Calculated properties

GAM predicts that a copper atom occupying a nickel lattice site (Cu(Ni)) (site 2 of 2) in TiCoNi₆ (P4/mmm, tetragonal) (substituted fraction x = 1/24) (remark: doubtful: it includes the strain energy of another functional's geometry) has a substitution energy E_sub of 0.41 eV.

DFT-LDA predicts that an arsenic atom occupying a selenium lattice site (As(Se)) (site 3 of 5) in ordered GeS₀.₁₂₅Se₀.₈₇₅ (Pm, monoclinic) (substituted fraction x = 1/14) has a substitution energy E_sub of 1.11 eV.

HSE06+D3(BJ) predicts that an antimony atom occupying a platinum lattice site (Sb(Pt)) (site 1 of 2) in SnPt₃Se₈ (C2/m, monoclinic) (substituted fraction x = 1/6) (remark: doubtful: it includes the strain energy of another functional's geometry) has a substitution energy E_sub of 1.20 eV.

HSE gives a tin atom occupying a bismuth lattice site (Sn(Bi)) (site 2 of 2) in GeBi₄Se₇ (P3̄m1, trigonal) (substituted fraction x = 1/12) (remark: doubtful: it includes the strain energy of another functional's geometry) a substitution energy E_sub of 0.38 eV.

PET-OMat-S (machine-learned potential) gives Si substituting for Sb in MnRhSb (F-43m) (1 in 8) a substitution energy E_sub of 0.14 eV.

r²SCAN predicts that a sulfur atom occupying a selenium lattice site (S(Se)) (site 1 of 3) in Cd₅HgSe₃Te₃ (P3m1, trigonal) (substituted fraction x = 1/9) has a substitution energy E_sub of 0.04 eV.

r²SCAN gives a beryllium atom occupying a nitrogen lattice site (Be(N)) in Ag₃NO₃Se (R3c, rhombohedral) (substituted fraction x = 1/4) a substitution energy E_sub of 0.50 eV.

DFT-LDA gives In substituting for Mg (site 1 of 2) in β-MgMoO4 (C2/m) (1 in 4) (remark: doubtful: it includes the strain energy of another functional's geometry) a substitution energy E_sub of 4.12 eV.